First-principles data

r²SCAN+rVV10 gives In2TbKCl6 (space group R3, #146) a nearest neighbours (Tb–Cl) of 2.62 Å, a nearest neighbours (K–Cl) of 3.00 Å and a nearest neighbours (In–Cl) of 3.05 Å. r²SCAN gives CdRhTb4 (space group F-43m, #216) a nearest neighbours (Tb–Rh) of 2.81 Å, a nearest neighbours (Cd–Cd) of 3.09 Å and a nearest neighbours (Tb–Cd) of 3.27 Å. r²SCAN predicts that TiCu2F8 (space group C2/m, #12) has a nearest neighbours (Cu–F) of 1.85 Å and a nearest neighbours (Ti–F) of 1.87 Å. r²SCAN gives La4AuZn3 (space group P4/mmm) a nearest neighbours (La–Zn) of 3.23 Å and a nearest neighbours (La–Au) of 3.26 Å. r²SCAN+rVV10 gives NpHgLiCl6 (space group P312, #149) a nearest neighbours (Li–Cl) of 2.58 Å, a nearest neighbours (Hg–Cl) of 2.70 Å and a nearest neighbours (Np–Cl) of 2.72 Å. r²SCAN+rVV10 predicts that C12H8N4NiO2 (space group P2_1/c, #14) has a nearest neighbours (C–H) of 1.08 Å, a nearest neighbours (C–O) of 1.28 Å, a nearest neighbours (C–N) of 1.31 Å, a nearest neighbours (C–C) of 1.38 Å and a nearest neighbours (Ni–O) of 2.03 Å. r²SCAN gives GaRu2 (space group I4/mmm, #139) a nearest neighbours (Ru–Ru) of 2.58 Å and a nearest neighbours (Ru–Ga) of 2.71 Å. r²SCAN+rVV10 predicts that YCaAsSe (space group R3m, #160) has a nearest neighbours (Y–As) of 2.84 Å, a nearest neighbours (Ca–As) of 2.95 Å and a nearest neighbours (Y–Se) of 2.97 Å. r²SCAN predicts that Al7Mg (space group Fm-3m, #225) has a nearest neighbours (Al–Al) of 2.86 Å and a nearest neighbours (Mg–Al) of 2.86 Å. r²SCAN gives Ag4Sb (space group I4/m, #87) a nearest neighbours (Ag–Ag) of 2.90 Å and a nearest neighbours (Ag–Sb) of 2.96 Å. r²SCAN predicts that PdCoLa4 (space group C2/c, #15) has a nearest neighbours (La–Co) of 2.58 Å and a nearest neighbours (La–Pd) of 2.96 Å. r²SCAN+U gives Mn2Zn3O7 (space group Cmc2_1, #36) a nearest neighbours (Mn–O) of 1.88 Å and a nearest neighbours (Zn–O) of 1.98 Å. r²SCAN gives Ba6RhAu2In (space group R3) a nearest neighbours (Au–In) of 2.84 Å, a nearest neighbours (Ba–Rh) of 3.02 Å and a nearest neighbours (Rh–Au) of 3.20 Å. r²SCAN gives Tl2Cu(SO4)2·6H2O (space group P21/c) a nearest neighbours (H–O) of 0.98 Å, a nearest neighbours (S–O) of 1.48 Å, a nearest neighbours (Cu–O) of 1.95 Å and a nearest neighbours (Tl–O) of 2.86 Å. r²SCAN gives Co5NbSc2B2 (space group P4/mbm, #127) a nearest neighbours (Co–B) of 2.08 Å, a nearest neighbours (Nb–Co) of 2.57 Å and a nearest neighbours (Sc–B) of 2.59 Å. r²SCAN predicts that Sc8FeBi2 (space group Immm) has a nearest neighbours (Sc–Fe) of 2.43 Å, a nearest neighbours (Sc–Sc) of 3.09 Å and a nearest neighbours (Sc–Bi) of 3.17 Å.